Simulation summary

a mean-field microkinetic model on r2SCAN+rVV10//rev-vdW-DF2 (worse than guessing on published processes) predicts that thermal ALD of Pt on Pt(111) from Pt(CH3)2(cod), then O2, then NH3 (doses: 10 Pa for 2 s then 100 Pa for 10 s then 100 Pa for 10 s, with 5 s purges, cod: 1,5-cyclooctadiene) (remark: this model missed its lab check; the precursor already loosens a ligand as it lands; the model has no sink for the precursor's carbon, so any that stays limits growth; self-limited growth) has a net per-cycle Pt growth at 300 °C of 0.39 atoms/nm² and a net per-cycle Pt growth at 400 °C of 2.9 atoms/nm².